r2SCAN ΔSCF on r2SCAN+rVV10 geometries run on hydroxylated wurtzite ZnO(0001), with 5.6 bridging OH per nm², surface Zn atom (bonded to 3 O, and to O of the adsorbate; 1.2 Å below the adsorbate-free surface's top heavy atom) beside the adsorbed product of the step O-H* + Ti(OiPr)4 → O-Ti(OiPr)3* + iPrOH, coverage 0.92 per nm² (remark: its lab check passed, but had no case like this; the slab has an unscreened polarization field; the slab's own field lowers the top's lines by roughly 0.2 eV against the substrate's; its calibration, in a metal, may not carry over; the product may have lower forms) finished: BE(Zn 2p3/2) relative to E_vac of the surface prior to adsorption (single-line experimental calibration) = 1024.30 eV